Calculated properties

orthorhombic scandium gallium oxide Sc3GaO (Cmcm)
functional: r2SCAN meta-GGA
formation energy: -1.67 eV per atom

PtSeTe (C2/m), neutral Pt vacancy (next to 3 Se and 3 Te), 36-atom cell, from the pure elements
functional: HSE06+D3(BJ)
remark: doubtful: it includes the strain energy of another functional's geometry
formation energy: 2.52 eV

rhombohedral Pd-Ag-Cu compound Pd6Ag2Cu3 (R-3m), Cd substitutional on Pd (Cd(Pd)) (next to 3 Ag and 9 Pd), 16.7% Cd
functional: r2SCAN-L
density of states within about 0.4 eV of the Fermi level: 0.565 states/eV per atom

In2Al2PSb3 (P-4m2), neutral P vacancy, 32-atom cell
functional: HSE06 hybrid DFT
calculated widest gap near the Fermi level: 0.255 eV
calculated gap between filled and empty levels: 0.000 eV

monoclinic Rh-Pt-Pd compound Rh3Pt4Pd (C2/m), Ag substitutional on Rh (Ag(Rh)) (next to 8 Pt and 4 Rh), 1 in 12
functional: HSE06 hybrid DFT
density of states within about 0.4 eV of the Fermi level: 1.078 states/eV per atom

In3Ga2P3Sb2 (Cm), Al substituting for Ga (next to 2 P and 2 Sb), 1 in 6
functional: HSE06 hybrid DFT
calculated widest gap near the Fermi level: 0.724 eV
calculated gap between filled and empty levels: 0.724 eV

orthorhombic MgCd3S2Se2 (Amm2)
functional: HSE06 hybrid DFT
calculated widest gap near the Fermi level: 2.121 eV
calculated gap between filled and empty levels: 2.121 eV

monoclinic Zn2SiF8(010) slab (C2/m), 9.7 Å film
functional: DFT (PBEsol)
calculated smallest direct gap: 3.767 eV

monoclinic rhodium palladium germanide RhPd3Ge4 (Pm), neutral Pd self-interstitial (Pd(i)), 32-atom cell
functional: rev-vdW-DF2
density of states within about 0.4 eV of the Fermi level: 0.279 states/eV per atom

MgGa2, (0001) film, about 10 Å thick, with Sn for the outermost Ga
functional: DFT-LDA
work function: 4.73 eV

orthorhombic Au-Sn compound AuSn(100) slab (Pnma), 13.0 Å film
functional: TM
remark: doubtful
density of states within about 0.2 eV of the Fermi level: 0.383 states/eV per atom

monoclinic ScHOSe (P2_1/m)
functional: AM05
calculated band gap: 1.28 eV

Rh5NiAl4 (P4/mmm), (110) surface, 4.2 Å film
functional: r2SCAN meta-GGA
largest spin moment on one atom: 1.114 μB

Al2TeSe4 (I4/m), (101) surface, 9.7 Å film
functional: r2SCAN meta-GGA
ionization energy: 5.91 eV

monoclinic niobium titanium carbide Nb2TiC3 (C2/m), N substitutional on C (N(C)) (site 1 of 2), 1 in 18
functional: DFT (PBEsol)
substitution energy: -1.54 eV

monoclinic GeSi3C3Sn (C2), neutral Si on the Sn site (Si(Sn)), 32-atom cell
functional: HSE06 hybrid DFT
mean outward shift of the defect site's first shell of neighbours: -0.219 Å
largest shift of a host atom: 0.262 Å

tetragonal Ti-Ta-Ni-Al compound Ti2TaNi2Al5(101) slab (P4/mbm), 5.3 Å film
functional: PBEsol+DMFT
largest lasting moment of a d shell in the paramagnet: 0.215 μB
largest instantaneous moment of a d shell: 1.663 μB
mass enhancement of the quasiparticles: 1.143

trigonal Zr3TiSeTe7 (P3m1), I substitutional on Te (I(Te)) (site 6 of 7), 1 in 21
functional: DFT-LDA
remark: doubtful: it includes the strain energy of another functional's geometry
substitution energy: -0.60 eV

hexagonal titanium germanide Ti2Ge(10-10) slab (P-62m), 11.9 Å film
functional: r2SCAN meta-GGA
mean distance to the nearest neighbour: 2.600 Å
distance between the film's outermost nuclei: 10.34 Å
shortest distance between two atoms: 2.531 Å

tetragonal Hf-Pd-Cu compound Hf4PdCu(110) slab (P4/mmm), 6.7 Å film
functional: DFT (PBEsol)
surface energy: 2.07 J/m²

BaLaNiRuO6 (I-4), (100) surface, 8.3 Å film
functional: HSE06 hybrid DFT
electron affinity: 4.14 eV

rhombohedral zinc indium titanium oxide ZnIn2TiO6 (R3), Se substitutional on O (Se(O)) (3-fold site), 1 in 24
functional: r2SCAN meta-GGA
calculated widest gap near the Fermi level: 2.241 eV
calculated gap between filled and empty levels: 2.241 eV

monoclinic Ba-La-Ir compound BaLa8Ir4 (C2/m)
functional: vdW-DF2
density of states within about 0.4 eV of the Fermi level: 0.937 states/eV per atom

orthorhombic In3Ga2AsSb4 (Imm2)
functional: HISS
electron effective mass: 0.03 electron masses

monoclinic InAl5As5Sb (Pm), S substitutional on As (S(As)) (site 2 of 5), 1 in 20
functional: PBEsol+D3(BJ)
remark: doubtful: it includes the strain energy of another functional's geometry
substitution energy: -0.16 eV

orthorhombic Ag2Zn4AlGaO8 (Amm2)
functional: PBEsol+D3(BJ)
remark: doubtful: it includes the strain energy of another functional's geometry
formation energy: -1.41 eV per atom

tetragonal lanthanum rhodium nickel phosphide LaRhNiP2(100) slab (P4/nmm), 10.2 Å film
functional: r2SCAN+rVV10
surface energy: 1.40 J/m²

tetragonal Ta-Mn-Al compound TaMn4Al3(110) slab (P4/mmm), 6.3 Å film
functional: HISS
remark: doubtful: it includes the strain energy of another functional's geometry
surface energy: 1.57 J/m²

monoclinic Sn4Ge6S2Te7Se (Pm)
functional: optB86b-vdW
remark: doubtful: the gap is so narrow that the bands may be inverted
electron effective mass: 0.15 electron masses

monoclinic yttrium silver sulfide YAgS2(100) slab (P2/m), 13.0 Å film
functional: r2SCAN+SOC
remark: doubtful: it includes the strain energy of another functional's geometry
surface energy: 0.40 J/m²

rhombohedral BiFeO3, Li substitutional on Fe (Li(Fe)), 1 in 8
functional: HSE06 hybrid DFT
remark: doubtful: it includes the strain energy of another functional's geometry
substitution energy: 3.32 eV

rhombohedral Rh-Pt-Pd compound RhPt3Pd3 (R-3)
functional: DFT (PBEsol)
density of states within about 0.4 eV of the Fermi level: 1.594 states/eV per atom
shear modulus (Hill average): 77.38 GPa
Young's modulus (Hill average): 210.6 GPa
elastic constant C11: 367.3 GPa
elastic constant C12: 202.9 GPa
elastic constant C13: 186.1 GPa